DFT results

ordered CdS$_{0.2}$Te$_{0.8}$ (Cm), neutral vacant Cd site (site 3 of 5), 30-site supercell, all Δμ = 0 relative to the elemental phases / HSE06 (remark: doubtful: it includes the strain energy of another functional's geometry) / defect formation enthalpy ΔH$_{f}$ 3.6 eV
Hf$_{4}$NbC$_{2}$N$_{3}$ (I4mm), neutral H in an interstitial position, 50-site supercell, all Δμ = 0 relative to the elemental phases / r²SCAN+SOC (remark: doubtful: it includes the strain energy of another functional's geometry) / defect formation enthalpy ΔH$_{f}$ 1.4 eV
MgZn$_{3}$SeTe$_{3}$ (Cm), neutral Mg interstitial, 32-site supercell, all Δμ = 0 relative to the elemental phases / LDA (remark: doubtful: it includes the strain energy of another functional's geometry) / defect formation enthalpy ΔH$_{f}$ 0.3 eV
In$_{6}$Se$_{3}$S$_{2}$ (C2/m), neutral S interstitial, 33-site supercell, all Δμ = 0 relative to the elemental phases / MACE-MPA-0 (machine-learned potential) / defect formation enthalpy ΔH$_{f}$ 0.2 eV
Na2UF6 (P321), neutral U-on-Na antisite, 27-atom cell, from the pure elements / PBEsol (remark: doubtful) / defect formation enthalpy ΔH$_{f}$ 1.3 eV
Hg$_{4}$SSe$_{2}$Te (I$\bar{4}$2m), neutral vacant Se site, 32-site supercell, all Δμ = 0 relative to the elemental phases / HSE06 (remark: doubtful: it includes the strain energy of another functional's geometry) / defect formation enthalpy ΔH$_{f}$ 1.6 eV
VMnAl$_{2}$ (P4/mmm), neutral Al on the vanadium site, 32-site supercell, all Δμ = 0 relative to the elemental phases / r2SCAN (remark: doubtful) / defect formation enthalpy ΔH$_{f}$ 0.1 eV
In$_{3}$Ga$_{3}$N$_{2}$As$_{4}$ (Cm), neutral vacant As site (site 3 of 3), 36-site supercell, all Δμ = 0 relative to the elemental phases / r²SCAN+D3(BJ)-ATM / defect formation enthalpy ΔH$_{f}$ 3.2 eV